Computed values

Compound & Space group & Case & Functional & Remark & Result & observed \\
\hline
Cd$_{3}$Pb$_{2}$S$_{3}$Se$_{2}$ & R3m, #160 & - & SOGGA & - & calculated band gap 0.8 eV & - \\
Co$_{2}$S$_{2}$SeSn & C2/m, #12 & - & r²SCAN+rVV10 & - & energy of formation -0.4 eV/atom & - \\
Mo$_{6}$NbTa$_{5}$ & Immm, #71 & - & DFT-HSE06 & doubtful: it includes the strain energy of another functional's geometry & energy of formation -0.2 eV/atom & - \\
Ba$_{2}$Cu$_{3}$FeGa$_{10}$ & Cm, #8 & at 7.5 GPa & DFT-HSE06 & - & volume 17 Å³/atom & - \\
PtCo2PdNi4 & Pmmm & +0.5% uniaxial strain along [100] & DFT-PBEsol & - & longest distance from Ni to its first shell of neighbours 2.547 Å; mean transverse strain -0.187 % & - \\
chalcopyrite AgAlTe$_{2}$ & - & -1.5% biaxial strain in the (100) plane & DFT-HSE06 & - & calculated smallest direct gap 2.113 eV; hole mass (harmonic mean over directions) 0.330 m_e; energy relative to the unstrained cell 2.397 meV/atom; mean in-plane stress, positive in tension -0.826 GPa & unstrained AgAlTe2 (chalcopyrite, I-42d): band gap 2.27 eV (direct) \\
BeCd$_{3}$S$_{3}$Te & Amm2, #38 & - & PBEsol0 & - & onset of strong absorption (10 per μm) 3.998 eV; reflectance at 589 nm 17.20 %; refractive index at 589 nm 2.417; extinction coefficient at 589 nm 0.000; refractive index at 193 nm 2.671; extinction coefficient at 193 nm 1.350 & - \\
OSrTeZn & P6$_{3}$mc, #186 & - & DD-r²SCANH & - & calculated smallest direct gap 3.434 eV & - \\
o-HfO$_{2}$ & Pca2$_{1}$, #29 & - & HLE16 & - & mean electron mass 1.56 m_e & - \\
La$_{8}$S$_{3}$Sb$_{2}$SeY$_{2}$ & C2/m, #12 & - & PET-OMat-S (machine-learned potential) & - & bulk modulus 49 GPa & - \\
Hf$_{2}$S$_{4}$Se$_{2}$Sn & P3m1, #156 & -0.75% biaxial strain in the (0001) plane & rev-vdW-DF2 & - & calculated band gap 0.4 eV & - \\
Br$_{2}$CsH & I4/mcm, #140 & - & WC & - & bulk modulus 12 GPa & - \\
PdSi$_{2}$Ti & P4/mmm, #123 & - & DFT (LDA) & - & calculated band gap 0.0 eV & - \\
INiO$_{6}$Rb & P312, #149 & on the lattice of KNiO6I & DFT-r2SCAN & - & shear modulus (Hill average) 38.83 GPa; Young's modulus (Hill average) 101.0 GPa; elastic constant C11 198.6 GPa; elastic constant C12 84.66 GPa; elastic constant C13 45.85 GPa & - \\
SiN2 & Pa-3 & +1.2% uniaxial strain along [001] & GFN1-xTB (tight binding) & doubtful & hole mass (harmonic mean over directions) 1.210 m_e & - \\
Al$_{7}$Ba$_{2}$CdIr$_{2}$ & P2/m, #10 & - & MS-B86bl & - & density of states within about 0.4 eV of the Fermi level 0.420 states/eV per atom & - \\
CaI$_{3}$In & P2$_{1}$/m, #11 & - & SevenNet-l3i5 (machine-learned potential) & doubtful: it includes the strain energy of another functional's geometry & energy relative to the R3m structure -28.35 meV/atom & - \\
rock-salt OSr & Fm$\bar{3}$m, #225 & - & DFT-r2SCAN & - & density 4.982 g/cm³; mean distance to the nearest neighbour 2.585 Å; lattice constant a 5.169 Å; mean distance from the Sr site to its 6 nearest neighbours 2.585 Å & density 5.05 g/cm³ (cubic), a = 5.14 Å (rock salt, 298 K) \\
Ge-III & - & +0.5% biaxial strain in the (001) plane & MS0 & - & calculated band gap 0.6 eV & - \\
N$_{5}$Ti$_{4}$ & I4/m, #87 & +5.4% shear strain between [110] and [001] & DFT-r2SCAN & - & density of states within about 0.2 eV of the Fermi level 0.232 states/eV per atom; energy relative to the unstrained cell 15.85 meV/atom; shear stress 9.178 GPa & - \\
K$_{2}$N$_{6}$TaZr & Fm$\bar{3}$m, #225 & - & DFT-HSE06 & without LO-TO splitting & top optical phonon 796 cm-1 & - \\
GeLaPtSi & Cmcm, #63 & - & BEEF-vdW & - & density of states within about 0.2 eV of the Fermi level 0.357 states/eV per atom & - \\
Pb$_{3}$S$_{4}$Sn & Pmm2, #25 & +2.4% uniaxial strain along [010] & rev-vdW-DF2 & - & lattice constant a 4.285 Å; lattice constant b 8.246 Å; lattice constant c 5.957 Å; density 6.851 g/cm³; mean distance to the nearest neighbour 2.883 Å; shortest distance from Sn to its first shell of neighbours 2.724 Å & - \\
AgAu$_{4}$Ca$_{2}$In$_{6}$Y$_{4}$Zn & Imm2, #44 & - & DFT-r2SCAN & - & lattice constant a 7.699 Å; lattice constant b 13.62 Å; lattice constant c 7.852 Å; density 8.413 g/cm³; mean distance to the nearest neighbour 2.925 Å & - \\